Relaxed structures from a DFT study of the reaction O-Si(SiCl3)Cl2* + tBuOH → O-Si(SiCl3)Cl(OtBu)* + HCl (co-reactant's ligand exchange; following O-H* + Si2Cl6 → O-Si(SiCl3)Cl2* + HCl; the grafted Si is bonded to one O of the surface; SiCl3 = trichlorosilyl) on α-cristobalite SiO2(101) with 4.9 single silanols per nm²

They can include metastable forms, forms that only their symmetry keeps from distorting, and reference structures, such as a clean host or a free molecule. Many lattices were held, and may come from another functional. Learned potentials proposed many of the starting structures, and made any amorphous part.

A slab (4 C, 5 Cl, 25 H, 65 O and 34 Si atoms), relaxed in r2SCAN+rVV10 with the first 40 atoms held:
133
Lattice="12.8567 0 0 -2.0524 12.6918 0 0 0 25" pbc="T T F"
H 7.08 2.814 6
H 3.353 5.987 6
H -0.375 9.16 6
H 8.755 12.333 6
H 1.73 0.184 6.474
H 10.859 3.357 6.474
H 7.132 6.53 6.474
H 3.405 9.703 6.474
O 5.86 1.102 7.332
O 2.133 4.275 7.332
O 11.262 7.448 7.332
O 7.535 10.621 7.332
Si 6.589 2.542 7.355
Si 2.862 5.715 7.355
Si -0.866 8.888 7.355
Si 8.264 12.061 7.355
Si 2.254 0.294 7.843
O 9.266 0.518 7.774
Si 11.383 3.467 7.843
O 5.539 3.691 7.774
Si 7.656 6.64 7.843
O 1.812 6.864 7.774
Si 3.929 9.813 7.843
O 10.942 10.037 7.774
O 0 2.816 7.898
O 9.129 5.989 7.898
O 5.402 9.162 7.898
O 1.675 12.335 7.898
Si 5.232 0.017 8.345
O 2.383 1.84 8.29
Si 1.505 3.19 8.345
O 11.512 5.013 8.29
Si 10.634 6.363 8.345
O 7.785 8.186 8.29
Si 6.907 9.536 8.345
O 4.058 11.358 8.29
O 7.806 2.577 8.414
O 4.078 5.75 8.414
O 0.351 8.923 8.414
O 9.48 12.096 8.414
Si 9.109 1.722 8.848
Si 5.378 4.893 8.847
O 10.411 2.676 8.866
O 6.679 5.849 8.865
Si 1.65 8.065 8.853
O 2.952 9.022 8.868
Si 10.776 11.238 8.851
O -0.771 12.187 8.869
O 5.259 0.617 9.844
O 1.552 3.808 9.836
O 10.687 7.031 9.809
O 6.883 10.168 9.839
O 8.935 1.151 10.348
O 5.189 4.287 10.331
O 1.449 7.478 10.343
O 10.528 10.677 10.345
O 9.224 5.333 11.147
O 0.156 2.071 11.223
Si 10.012 6.746 11.24
Si 4.613 0.384 11.3
Si 0.898 3.512 11.277
O 5.467 8.533 11.326
Si 6.277 9.931 11.319
O 1.772 11.662 11.334
O 3.596 1.599 11.62
O -0.161 4.679 11.622
O 8.987 7.936 11.594
O 5.287 11.145 11.735
Si 5.711 4.521 11.845
Si 9.45 1.391 11.865
Si 1.941 7.633 11.88
Si 11.066 10.812 11.865
O -0.321 10.163 11.966
O 10.902 0.732 12.105
O 7.186 3.902 12.059
O 3.416 7.013 12.072
O 9.597 2.958 12.222
O 5.829 6.085 12.196
Si 8.724 4.315 12.31
O 2.038 9.19 12.307
O -1.639 12.363 12.315
O 5.771 0.426 12.429
Si 12.454 1.064 12.37
O 2.043 3.524 12.426
O 11.171 6.719 12.366
Si 4.944 7.426 12.398
O 7.476 9.933 12.402
Si 1.192 10.557 12.372
Si -0.385 5.835 12.739
O 8.375 0.668 12.828
Si 3.415 2.735 12.762
O 4.67 3.747 12.817
O 0.901 6.806 12.802
Si 8.772 9.037 12.766
O 10.054 10.024 12.848
Si 5.081 12.332 12.806
O 8.938 5.056 13.748
O -0.201 1.78 13.825
O 5.042 7.962 13.913
O 1.314 11.099 13.903
H 9.82 4.961 14.14
H 1.175 12.032 14.101
H 0.668 1.681 14.234
O 3.19 2.01 14.207
O -0.75 5.139 14.167
H 8.663 7.353 14.229
O 8.462 8.297 14.174
H -0.41 4.249 14.32
H 5.881 8.271 14.271
O 4.922 11.757 14.316
H 3.936 1.967 14.817
H 2.449 7.257 15.034
H 0.985 8.258 15.122
Cl 6.77 3.04 15.239
H 2.489 10.083 15.193
Cl 9.869 1.856 15.563
C 1.744 7.739 15.716
O 3.153 9.692 15.781
Si 4.901 12.267 15.848
Si 7.94 1.661 16.198
H 1.236 6.967 16.301
Cl 5.034 0.018 16.451
C 2.485 8.724 16.611
H 4.301 7.572 16.698
H 0.757 9.977 16.978
Cl 5.835 10.946 17.058
C 3.583 8.018 17.39
C 1.516 9.435 17.552
H 3.16 7.229 18.016
H 4.111 8.725 18.034
Cl 7.89 2.051 18.197
H 1.002 8.721 18.202
H 2.053 10.153 18.177

A slab (4 C, 5 Cl, 25 H, 65 O and 34 Si atoms), relaxed in r2SCAN+rVV10 with the first 40 atoms held:
133
Lattice="12.8567 0 0 -2.0524 12.6918 0 0 0 25" pbc="T T F"
H 7.08 2.814 6
H 3.353 5.987 6
H -0.375 9.16 6
H 8.755 12.333 6
H 1.73 0.184 6.474
H 10.859 3.357 6.474
H 7.132 6.53 6.474
H 3.405 9.703 6.474
O 5.86 1.102 7.332
O 2.133 4.275 7.332
O 11.262 7.448 7.332
O 7.535 10.621 7.332
Si 6.589 2.542 7.355
Si 2.862 5.715 7.355
Si -0.866 8.888 7.355
Si 8.264 12.061 7.355
Si 2.254 0.294 7.843
O 9.266 0.518 7.774
Si 11.383 3.467 7.843
O 5.539 3.691 7.774
Si 7.656 6.64 7.843
O 1.812 6.864 7.774
Si 3.929 9.813 7.843
O 10.942 10.037 7.774
O 0 2.816 7.898
O 9.129 5.989 7.898
O 5.402 9.162 7.898
O 1.675 12.335 7.898
Si 5.232 0.017 8.345
O 2.383 1.84 8.29
Si 1.505 3.19 8.345
O 11.512 5.013 8.29
Si 10.634 6.363 8.345
O 7.785 8.186 8.29
Si 6.907 9.536 8.345
O 4.058 11.358 8.29
O 7.806 2.577 8.414
O 4.078 5.75 8.414
O 0.351 8.923 8.414
O 9.48 12.096 8.414
Si 9.109 1.722 8.848
Si 5.379 4.893 8.847
O 10.411 2.677 8.865
O 6.679 5.85 8.865
Si 1.649 8.064 8.853
O 2.952 9.022 8.867
Si 10.776 11.238 8.851
O -0.771 12.187 8.868
O 5.26 0.617 9.844
O 1.549 3.809 9.836
O 10.685 7.031 9.808
O 6.884 10.166 9.84
O 8.937 1.15 10.348
O 5.193 4.285 10.331
O 1.447 7.478 10.343
O 10.529 10.676 10.345
O 9.228 5.329 11.147
O 0.156 2.068 11.223
Si 10.012 6.743 11.24
Si 4.617 0.381 11.301
Si 0.897 3.509 11.277
O 5.476 8.529 11.333
Si 6.284 9.928 11.323
O 1.782 11.656 11.332
O 3.596 1.59 11.624
O -0.163 4.674 11.628
O 8.985 7.931 11.596
O 5.292 11.14 11.741
Si 5.715 4.516 11.845
Si 9.454 1.388 11.864
Si 1.945 7.628 11.878
Si 11.071 10.809 11.863
O -0.314 10.16 11.959
O 10.905 0.725 12.104
O 7.19 3.897 12.06
O 3.42 7.005 12.06
O 9.601 2.954 12.224
O 5.833 6.079 12.198
Si 8.728 4.311 12.311
O 2.043 9.183 12.31
O -1.634 12.359 12.314
O 5.777 0.425 12.428
Si 12.457 1.06 12.371
O 2.045 3.522 12.423
O 11.174 6.721 12.363
Si 4.945 7.419 12.397
O 7.484 9.934 12.405
Si 1.198 10.551 12.369
Si -0.385 5.835 12.74
O 8.381 0.665 12.83
Si 3.416 2.732 12.762
O 4.674 3.74 12.816
O 0.906 6.801 12.802
Si 8.779 9.034 12.768
O 10.064 10.018 12.845
Si 5.086 12.331 12.809
O 8.942 5.052 13.749
O -0.203 1.774 13.826
O 5.027 7.948 13.915
O 1.317 11.096 13.9
H 9.826 4.964 14.138
H 1.173 12.028 14.095
H 0.663 1.677 14.242
O 3.19 2.01 14.209
O -0.757 5.149 14.171
H 8.672 7.358 14.242
O 8.472 8.301 14.18
H -0.404 4.268 14.341
H 5.854 8.277 14.281
O 4.925 11.759 14.319
H 3.933 1.979 14.823
H 2.432 7.27 15.023
H 0.978 8.283 15.135
Cl 6.768 3.04 15.238
H 2.516 10.09 15.17
Cl 9.87 1.861 15.569
C 1.744 7.76 15.716
O 3.181 9.696 15.755
Si 4.904 12.27 15.851
Si 7.941 1.665 16.201
H 1.242 6.993 16.314
Cl 5.037 0.016 16.457
C 2.511 8.738 16.596
H 4.299 7.543 16.659
H 0.806 10.017 16.984
Cl 5.845 10.953 17.062
C 3.609 8.018 17.361
C 1.566 9.466 17.548
H 3.18 7.25 18.009
H 4.169 8.721 17.981
Cl 7.888 2.062 18.199
H 1.053 8.761 18.209
H 2.123 10.178 18.163

A slab (4 C, 5 Cl, 25 H, 65 O and 34 Si atoms), relaxed in r2SCAN+rVV10 with the first 40 atoms held:
133
Lattice="12.8567 0 0 -2.0524 12.6918 0 0 0 25" pbc="T T F"
H 7.08 2.814 6
H 3.353 5.987 6
H -0.375 9.16 6
H 8.755 12.333 6
H 1.73 0.184 6.474
H 10.859 3.357 6.474
H 7.132 6.53 6.474
H 3.405 9.703 6.474
O 5.86 1.102 7.332
O 2.133 4.275 7.332
O 11.262 7.448 7.332
O 7.535 10.621 7.332
Si 6.589 2.542 7.355
Si 2.862 5.715 7.355
Si -0.866 8.888 7.355
Si 8.264 12.061 7.355
Si 2.254 0.294 7.843
O 9.266 0.518 7.774
Si 11.383 3.467 7.843
O 5.539 3.691 7.774
Si 7.656 6.64 7.843
O 1.812 6.864 7.774
Si 3.929 9.813 7.843
O 10.942 10.037 7.774
O 0 2.816 7.898
O 9.129 5.989 7.898
O 5.402 9.162 7.898
O 1.675 12.335 7.898
Si 5.232 0.017 8.345
O 2.383 1.84 8.29
Si 1.505 3.19 8.345
O 11.512 5.013 8.29
Si 10.634 6.363 8.345
O 7.785 8.186 8.29
Si 6.907 9.536 8.345
O 4.058 11.358 8.29
O 7.806 2.577 8.414
O 4.078 5.75 8.414
O 0.351 8.923 8.414
O 9.48 12.096 8.414
Si 5.378 4.893 8.845
Si 1.65 8.064 8.85
Si 9.108 1.722 8.853
O 10.411 2.675 8.865
O 6.68 5.848 8.866
O 2.951 9.023 8.868
Si 10.778 11.239 8.854
O -0.771 12.189 8.868
O 5.253 0.627 9.838
O 1.543 3.808 9.837
O 10.683 7.01 9.819
O 6.896 10.186 9.828
O 5.174 4.293 10.327
O 1.452 7.464 10.337
O 8.922 1.167 10.358
O 10.562 10.678 10.355
O 0.121 2.098 11.236
O 9.24 5.313 11.191
Si 4.597 0.408 11.291
Si 0.885 3.527 11.279
Si 10.018 6.732 11.258
O 5.46 8.525 11.251
Si 6.259 9.933 11.291
O 1.726 11.698 11.314
O 3.597 1.634 11.61
O -0.151 4.719 11.621
O 8.988 7.926 11.596
O 5.251 11.13 11.697
Si 5.699 4.528 11.838
Si 9.417 1.37 11.888
Si 1.945 7.644 11.867
Si 11.057 10.832 11.889
O 7.168 3.897 12.037
O 10.88 0.726 12.106
O 3.419 7.03 12.091
O -0.325 10.197 12.065
O 5.835 6.096 12.18
O 9.555 2.93 12.293
Si 8.699 4.298 12.341
O 2.055 9.212 12.251
O -1.661 12.386 12.329
O 5.75 0.418 12.42
Si 12.423 1.085 12.382
O 2.027 3.538 12.429
O 11.178 6.733 12.385
Si 4.959 7.442 12.353
O 7.446 9.918 12.387
Si 1.212 10.577 12.362
O 8.356 0.603 12.828
Si 3.404 2.757 12.767
O 4.649 3.783 12.817
Si -0.37 5.857 12.756
O 0.906 6.855 12.823
Si 8.752 9.037 12.754
O 10.026 10.034 12.843
Si 5.043 12.294 12.803
O -0.247 1.807 13.835
O 8.864 5.057 13.776
O 5.114 8.041 13.848
O 1.481 11.081 13.896
O 3.18 2.033 14.207
O -0.678 5.153 14.189
H 8.659 7.367 14.237
H 6.004 8.264 14.155
O 8.417 8.3 14.162
H 1.307 11.995 14.154
H 0.603 1.686 14.273
H -0.395 4.236 14.295
H 9.658 4.845 14.282
O 4.826 11.646 14.264
H 3.938 1.94 14.799
H 2.401 7.94 14.895
H 2.856 10.358 15.002
Cl 6.713 2.737 15.116
H 1.121 9.074 15.403
O 3.524 10.176 15.699
Cl 9.641 1.364 15.786
C 1.907 8.401 15.753
Si 4.534 11.85 15.861
Si 7.633 1.257 16.239
H 4.573 7.815 16.153
H 1.437 7.607 16.337
Cl 4.709 0.071 16.375
C 2.925 9.122 16.619
C 4.022 8.159 17.029
Cl 5.79 10.9 17.215
H 3.545 7.292 17.495
H 1.449 10.432 17.521
H 4.71 8.595 17.749
C 2.284 9.795 17.815
Cl 7.454 1.829 18.205
H 3.009 10.394 18.369
H 1.907 9.017 18.484

A slab (4 C, 5 Cl, 25 H, 65 O and 34 Si atoms), relaxed in r2SCAN+rVV10 with the first 40 atoms held:
133
Lattice="12.8567 0 0 -2.0524 12.6918 0 0 0 25" pbc="T T F"
H 7.08 2.814 6
H 3.353 5.987 6
H -0.375 9.16 6
H 8.755 12.333 6
H 1.73 0.184 6.474
H 10.859 3.357 6.474
H 7.132 6.53 6.474
H 3.405 9.703 6.474
O 5.86 1.102 7.332
O 2.133 4.275 7.332
O 11.262 7.448 7.332
O 7.535 10.621 7.332
Si 6.589 2.542 7.355
Si 2.862 5.715 7.355
Si -0.866 8.888 7.355
Si 8.264 12.061 7.355
Si 2.254 0.294 7.843
O 9.266 0.518 7.774
Si 11.383 3.467 7.843
O 5.539 3.691 7.774
Si 7.656 6.64 7.843
O 1.812 6.864 7.774
Si 3.929 9.813 7.843
O 10.942 10.037 7.774
O 0 2.816 7.898
O 9.129 5.989 7.898
O 5.402 9.162 7.898
O 1.675 12.335 7.898
Si 5.232 0.017 8.345
O 2.383 1.84 8.29
Si 1.505 3.19 8.345
O 11.512 5.013 8.29
Si 10.634 6.363 8.345
O 7.785 8.186 8.29
Si 6.907 9.536 8.345
O 4.058 11.358 8.29
O 7.806 2.577 8.414
O 4.078 5.75 8.414
O 0.351 8.923 8.414
O 9.48 12.096 8.414
Si 5.378 4.893 8.846
Si 9.108 1.721 8.854
O 10.411 2.675 8.865
O 6.68 5.848 8.866
Si 1.65 8.064 8.851
O 2.951 9.023 8.868
Si 10.778 11.239 8.853
O -0.771 12.189 8.868
O 5.251 0.632 9.836
O 1.544 3.809 9.836
O 10.68 7.013 9.818
O 6.899 10.186 9.826
O 5.174 4.295 10.33
O 1.45 7.474 10.343
O 8.922 1.167 10.359
O 10.559 10.677 10.353
O 0.118 2.103 11.238
O 9.243 5.31 11.19
O 5.463 8.521 11.244
Si 4.593 0.408 11.285
Si 0.884 3.531 11.278
Si 10.015 6.734 11.257
Si 6.256 9.932 11.286
O 1.727 11.695 11.304
O 3.588 1.63 11.607
O -0.148 4.725 11.618
O 8.983 7.925 11.599
O 5.243 11.129 11.679
Si 5.696 4.527 11.844
Si 9.413 1.367 11.892
Si 1.943 7.65 11.874
Si 11.053 10.833 11.887
O 7.167 3.902 12.045
O 10.878 0.729 12.111
O 3.417 7.039 12.093
O -0.329 10.199 12.064
O 5.827 6.093 12.192
O 9.548 2.927 12.298
Si 8.699 4.3 12.343
O 2.049 9.216 12.273
O -1.663 12.388 12.324
O 5.748 0.422 12.412
Si 12.423 1.087 12.383
O 2.028 3.543 12.427
O 11.177 6.738 12.383
Si 4.959 7.446 12.354
O 7.441 9.922 12.385
Si 1.207 10.584 12.361
O 8.353 0.591 12.826
Si 3.399 2.753 12.764
O 4.651 3.77 12.82
Si -0.372 5.861 12.755
O 0.905 6.858 12.83
Si 8.745 9.04 12.753
O 10.021 10.036 12.841
Si 5.034 12.286 12.792
O -0.239 1.804 13.837
O 8.871 5.064 13.775
O 5.115 8.057 13.843
O 1.47 11.113 13.889
H 1.287 12.03 14.13
O 3.159 2.026 14.201
O -0.689 5.153 14.184
H 8.65 7.37 14.235
H 6.002 8.258 14.17
O 8.41 8.304 14.162
O 4.797 11.622 14.241
H 0.623 1.698 14.257
H -0.4 4.239 14.294
H 9.686 4.877 14.26
H 3.913 1.902 14.795
H 2.759 10.423 15.029
Cl 6.839 2.707 15.145
H 1.7 8.348 15.071
O 3.431 10.229 15.723
Cl 9.708 1.209 15.792
Si 4.527 11.818 15.842
H 3.98 7.644 15.855
H 0.808 9.619 15.947
C 1.514 8.792 16.053
Si 7.699 1.179 16.248
Cl 4.729 0.14 16.358
H 1.052 8.026 16.68
C 2.809 9.239 16.707
C 3.77 8.075 16.834
Cl 5.815 10.777 17.11
H 4.709 8.375 17.297
H 3.304 7.314 17.464
H 1.824 10.729 17.942
C 2.546 9.919 18.036
Cl 7.542 1.72 18.224
H 3.464 10.306 18.481
H 2.135 9.17 18.718

A slab (4 C, 5 Cl, 25 H, 65 O and 34 Si atoms), relaxed in r2SCAN+rVV10 with the first 40 atoms held:
133
Lattice="12.8567 0 0 -2.0524 12.6918 0 0 0 25" pbc="T T F"
H 7.08 2.814 6
H 3.353 5.987 6
H -0.375 9.16 6
H 8.755 12.333 6
H 1.73 0.184 6.474
H 10.859 3.357 6.474
H 7.132 6.53 6.474
H 3.405 9.703 6.474
O 5.86 1.102 7.332
O 2.133 4.275 7.332
O 11.262 7.448 7.332
O 7.535 10.621 7.332
Si 6.589 2.542 7.355
Si 2.862 5.715 7.355
Si -0.866 8.888 7.355
Si 8.264 12.061 7.355
Si 2.254 0.294 7.843
O 9.266 0.518 7.774
Si 11.383 3.467 7.843
O 5.539 3.691 7.774
Si 7.656 6.64 7.843
O 1.812 6.864 7.774
Si 3.929 9.813 7.843
O 10.942 10.037 7.774
O 0 2.816 7.898
O 9.129 5.989 7.898
O 5.402 9.162 7.898
O 1.675 12.335 7.898
Si 5.232 0.017 8.345
O 2.383 1.84 8.29
Si 1.505 3.19 8.345
O 11.512 5.013 8.29
Si 10.634 6.363 8.345
O 7.785 8.186 8.29
Si 6.907 9.536 8.345
O 4.058 11.358 8.29
O 7.806 2.577 8.414
O 4.078 5.75 8.414
O 0.351 8.923 8.414
O 9.48 12.096 8.414
Si 9.104 1.721 8.849
Si 5.38 4.892 8.849
O 10.409 2.672 8.867
O 6.68 5.851 8.865
Si 1.651 8.065 8.856
O 2.953 9.022 8.866
Si 10.778 11.239 8.853
O -0.772 12.19 8.867
O 5.225 0.633 9.84
O 1.541 3.822 9.827
O 10.673 7.01 9.821
O 6.939 10.179 9.823
O 8.88 1.156 10.344
O 5.21 4.291 10.337
O 10.558 10.672 10.35
O 1.461 7.502 10.361
O 9.238 5.328 11.226
O 5.448 8.545 11.231
Si 4.585 0.425 11.307
O 0.092 2.162 11.253
Si 0.884 3.575 11.276
Si 10.009 6.753 11.263
Si 6.264 9.941 11.265
O 1.727 11.709 11.334
O -0.138 4.787 11.595
O 8.979 7.95 11.596
O 5.268 11.172 11.583
O 3.602 1.653 11.659
Si 9.417 1.353 11.858
Si 5.709 4.541 11.857
Si 1.946 7.688 11.896
Si 11.046 10.858 11.882
O 10.879 0.699 12.013
O 7.174 3.917 12.122
O 3.419 7.075 12.125
O -0.341 10.217 12.074
O 5.835 6.118 12.17
O 9.559 2.912 12.256
O 2.049 9.253 12.306
O -1.665 12.417 12.292
O 5.776 0.431 12.405
Si 12.404 1.106 12.36
O 2.039 3.609 12.404
Si 8.722 4.29 12.367
O 11.169 6.773 12.393
Si 4.968 7.468 12.352
O 7.419 9.93 12.396
Si 1.186 10.614 12.397
Si -0.372 5.899 12.749
Si 5.063 12.287 12.732
O 8.381 0.59 12.84
Si 3.385 2.8 12.793
O 4.657 3.803 12.833
Si 8.741 9.065 12.751
O 10.005 10.072 12.839
O 0.9 6.899 12.85
O 12.555 1.823 13.81
O 8.943 4.978 13.83
O 5.17 8.085 13.836
O 1.311 11.246 13.901
H 6.075 8.222 14.149
O 4.855 11.525 14.14
H 9.848 4.931 14.174
O -0.722 5.166 14.161
O 8.412 8.328 14.163
O 3.117 2.172 14.257
H -0.336 4.292 14.309
H 8.716 7.418 14.268
H 0.188 1.322 14.483
H 1.984 10.885 14.515
H 3.878 1.899 14.78
H 0.051 11.971 14.851
H 3.046 7.773 15.357
Cl 6.2 2.01 15.489
H 0.908 9.048 15.503
Si 4.627 11.157 15.685
Cl -0.866 12.375 15.713
O 3.191 10.396 15.793
C 3.251 8.03 16.398
Cl 6.197 10.036 16.361
H 4.33 8.011 16.546
C 1.152 9.368 16.519
C 2.653 9.381 16.742
H 0.715 10.351 16.701
Si 6.868 0.541 16.77
H 2.798 7.27 17.04
Cl 8.838 0.93 17.115
H 0.694 8.657 17.211
C 2.982 9.816 18.16
H 4.061 9.87 18.323
H 2.537 10.789 18.378
Cl 5.843 0.728 18.523
H 2.576 9.088 18.866

A slab (4 C, 5 Cl, 25 H, 65 O and 34 Si atoms), relaxed in r2SCAN+rVV10 with the first 40 atoms held:
133
Lattice="12.8567 0 0 -2.0524 12.6918 0 0 0 25" pbc="T T F"
H 7.08 2.814 6
H 3.353 5.987 6
H -0.375 9.16 6
H 8.755 12.333 6
H 1.73 0.184 6.474
H 10.859 3.357 6.474
H 7.132 6.53 6.474
H 3.405 9.703 6.474
O 5.86 1.102 7.332
O 2.133 4.275 7.332
O 11.262 7.448 7.332
O 7.535 10.621 7.332
Si 6.589 2.542 7.355
Si 2.862 5.715 7.355
Si -0.866 8.888 7.355
Si 8.264 12.061 7.355
Si 2.254 0.294 7.843
O 9.266 0.518 7.774
Si 11.383 3.467 7.843
O 5.539 3.691 7.774
Si 7.656 6.64 7.843
O 1.812 6.864 7.774
Si 3.929 9.813 7.843
O 10.942 10.037 7.774
O 0 2.816 7.898
O 9.129 5.989 7.898
O 5.402 9.162 7.898
O 1.675 12.335 7.898
Si 5.232 0.017 8.345
O 2.383 1.84 8.29
Si 1.505 3.19 8.345
O 11.512 5.013 8.29
Si 10.634 6.363 8.345
O 7.785 8.186 8.29
Si 6.907 9.536 8.345
O 4.058 11.358 8.29
O 7.806 2.577 8.414
O 4.078 5.75 8.414
O 0.351 8.923 8.414
O 9.48 12.096 8.414
Si 9.105 1.721 8.848
Si 5.38 4.892 8.849
O 10.409 2.673 8.866
O 6.68 5.851 8.864
Si 1.651 8.065 8.855
O 2.952 9.023 8.866
Si 10.778 11.239 8.853
O -0.772 12.19 8.867
O 5.215 0.631 9.841
O 1.546 3.829 9.823
O 10.671 7.013 9.82
O 6.934 10.182 9.822
O 8.886 1.152 10.342
O 5.212 4.292 10.338
O 10.565 10.669 10.349
O 1.467 7.495 10.358
O 9.227 5.345 11.23
O 5.438 8.561 11.24
Si 4.584 0.443 11.314
O 0.098 2.175 11.25
Si 0.886 3.589 11.271
Si 10.005 6.766 11.264
Si 6.257 9.957 11.265
O 1.727 11.727 11.369
O -0.142 4.799 11.579
O 8.983 7.969 11.597
O 5.264 11.192 11.579
O 3.602 1.672 11.665
Si 9.425 1.36 11.853
Si 5.71 4.551 11.859
Si 1.95 7.688 11.893
Si 11.05 10.865 11.881
O 10.888 0.711 12.015
O 7.173 3.923 12.126
O 3.422 7.076 12.134
O -0.34 10.222 12.084
O 9.564 2.923 12.239
O 5.84 6.129 12.161
O 2.053 9.255 12.29
O -1.655 12.427 12.274
O 5.784 0.468 12.404
Si 12.415 1.115 12.355
O 2.04 3.637 12.399
Si 8.722 4.296 12.365
O 11.165 6.779 12.394
Si 4.97 7.476 12.358
O 7.416 9.948 12.393
Si 1.189 10.611 12.41
Si -0.373 5.905 12.741
Si 8.737 9.086 12.749
Si 5.063 12.309 12.728
O 8.39 0.597 12.837
Si 3.381 2.823 12.796
O 4.654 3.822 12.837
O 0.898 6.904 12.845
O 10.002 10.091 12.84
O -0.28 1.826 13.806
O 8.949 4.971 13.834
O 5.181 8.083 13.846
O 1.322 11.204 13.93
O -0.717 5.16 14.149
O 4.83 11.549 14.132
H 9.856 4.924 14.171
H 6.091 8.213 14.151
O 8.402 8.349 14.161
O 3.083 2.207 14.258
H -0.32 4.292 14.294
H 8.729 7.448 14.278
H 0.201 1.313 14.476
H 1.983 10.797 14.531
H 3.791 1.844 14.799
H 0.02 11.852 14.856
H 3.2 7.582 15.547
H 1.013 8.833 15.542
Cl 7.06 2.03 15.712
O 3.247 10.226 15.716
Si 4.584 11.155 15.664
Cl -0.975 12.209 15.651
Cl 6.262 10.239 16.384
C 1.239 9.223 16.538
C 3.395 7.953 16.555
H 4.476 8.009 16.694
H 0.77 10.203 16.654
Si 6.301 0.482 16.807
C 2.738 9.305 16.762
Cl 4.276 0.808 16.977
H 2.988 7.242 17.278
H 0.799 8.546 17.273
C 3.046 9.885 18.134
H 4.123 9.97 18.304
H 2.58 10.866 18.257
Cl 7.106 0.517 18.677
H 2.643 9.226 18.906

A slab (4 C, 5 Cl, 25 H, 65 O and 34 Si atoms), relaxed in r2SCAN+rVV10 with the first 40 atoms held:
133
Lattice="12.8567 0 0 -2.0524 12.6918 0 0 0 25" pbc="T T F"
H 7.08 2.814 6
H 3.353 5.987 6
H -0.375 9.16 6
H 8.755 12.333 6
H 1.73 0.184 6.474
H 10.859 3.357 6.474
H 7.132 6.53 6.474
H 3.405 9.703 6.474
O 5.86 1.102 7.332
O 2.133 4.275 7.332
O 11.262 7.448 7.332
O 7.535 10.621 7.332
Si 6.589 2.542 7.355
Si 2.862 5.715 7.355
Si -0.866 8.888 7.355
Si 8.264 12.061 7.355
Si 2.254 0.294 7.843
O 9.266 0.518 7.774
Si 11.383 3.467 7.843
O 5.539 3.691 7.774
Si 7.656 6.64 7.843
O 1.812 6.864 7.774
Si 3.929 9.813 7.843
O 10.942 10.037 7.774
O 0 2.816 7.898
O 9.129 5.989 7.898
O 5.402 9.162 7.898
O 1.675 12.335 7.898
Si 5.232 0.017 8.345
O 2.383 1.84 8.29
Si 1.505 3.19 8.345
O 11.512 5.013 8.29
Si 10.634 6.363 8.345
O 7.785 8.186 8.29
Si 6.907 9.536 8.345
O 4.058 11.358 8.29
O 7.806 2.577 8.414
O 4.078 5.75 8.414
O 0.351 8.923 8.414
O 9.48 12.096 8.414
Si 9.11 1.723 8.848
Si 1.651 8.061 8.849
O 10.41 2.679 8.865
Si 5.378 4.893 8.852
O 6.68 5.85 8.865
O 2.951 9.022 8.866
Si 10.778 11.237 8.855
O -0.774 12.191 8.866
O 5.236 0.628 9.841
O 1.536 3.838 9.822
O 10.669 7.026 9.814
O 6.896 10.176 9.83
O 1.467 7.423 10.32
O 10.558 10.666 10.35
O 8.946 1.16 10.353
O 5.191 4.316 10.35
O 0.117 2.162 11.245
O 9.166 5.387 11.191
Si 9.974 6.79 11.244
Si 4.567 0.446 11.298
Si 0.869 3.597 11.265
O 5.425 8.576 11.305
Si 6.245 9.972 11.291
O 1.666 11.768 11.351
O 3.605 1.707 11.603
O -0.175 4.789 11.588
O 8.965 8.005 11.571
O 5.255 11.202 11.642
Si 1.927 7.688 11.85
Si 9.436 1.424 11.875
Si 5.678 4.562 11.876
Si 11.061 10.854 11.881
O 7.147 3.945 12.127
O 3.389 7.063 12.147
O 2.059 9.266 12.112
O -0.337 10.207 12.075
O 10.891 0.795 12.158
O 9.555 2.994 12.225
O 5.805 6.136 12.213
Si 8.689 4.351 12.348
O -1.661 12.42 12.263
O 5.744 0.468 12.414
Si 12.453 1.125 12.386
O 2.021 3.653 12.403
O 11.121 6.777 12.385
Si 4.925 7.477 12.39
O 7.42 9.979 12.4
Si 1.201 10.607 12.392
Si -0.407 5.921 12.726
Si 8.734 9.099 12.746
Si 5.05 12.359 12.748
O 8.352 0.685 12.821
Si 3.358 2.813 12.761
O 0.853 6.934 12.801
O 10.006 10.092 12.847
O 4.624 3.818 12.854
O -0.148 1.807 13.846
O 8.925 5.064 13.798
O 5.101 8.075 13.899
O 1.455 11.122 13.898
O 8.382 8.344 14.144
H 0.761 1.754 14.177
O 3.008 2.107 14.185
H 9.819 4.982 14.163
O -0.731 5.21 14.157
H 8.689 7.434 14.248
H 6.003 8.27 14.195
O 4.909 11.685 14.219
H -0.346 4.34 14.318
H 3.579 1.402 14.512
H 1.882 10.447 14.478
H 2.156 6.424 14.81
H 3.578 8.752 14.873
O 2.687 9.027 15.149
H 0.264 8.063 15.184
Cl 6.844 2.772 15.296
Cl 9.965 1.63 15.595
H 3.649 6.566 15.761
C 2.562 6.686 15.789
Si 5.027 12.025 15.79
Si 8.044 1.41 16.231
C 2.187 8.115 16.163
C 0.68 8.313 16.163
H 0.434 9.355 16.39
H 2.165 5.986 16.528
Cl 3.162 12.204 16.603
Cl 6.041 10.508 16.689
H 0.209 7.677 16.915
H 3.879 8.392 17.485
C 2.79 8.491 17.511
H 2.545 9.523 17.768
Cl 7.991 1.736 18.241
H 2.408 7.835 18.299
